Calculated properties

Task: estimate the r2SCAN+rVV10 result for AlCsSi (P6₃/mmc, no. 194).
Answer: magnetic moment 0.0 μ_B/atom

Task: estimate the r2SCAN result for MoSi2-type ZnTi₂ (I4/mmm, no. 139).
Answer: atomic volume 16 A^3/atom

Task: estimate the HSE06 result for PbPdO₂ (lead palladium oxide) (Imma, no. 74).
Answer: computed VBM–CBM gap 0.9 eV

Q: What does HSE06 give for AuRb₃Ge₄ (Pmmn, no. 59)?
A: The computed VBM–CBM gap is 1.4 eV.